- monolayer TaOClBr (NbOI₂ type, ordered Cl/Br bridges, metals paired across the chlorine bridges), initialized with a polar distortion and relaxed: DFT-PBEsol (remark: not checked against measurements; it has no polar well) M–O chain-axis lattice parameter 3.842 Å, lattice constant along the halogen-bridged axis 6.796 Å, thickness between the outermost atomic planes 3.89 Å, metal dimerization Δ = d_long − d_short of the M–M distances across the halogen bridges 0.993 Å